First-principles data

a-SiO2 terminated by OH at an areal density of 4.1 nm⁻², band of the umbrella of CH3 bonded to Si (one mode per cell) at the reacting site after the step O-H* + SiMe2(NMe2)2 → O-SiMe(NMe2)2* + CH4, 1.5 nm² cell by r2SCAN+rVV10 (remark: one small patch, and a learned potential made the glass; the product may have lower forms) -> participation of the named motion in the band 78 %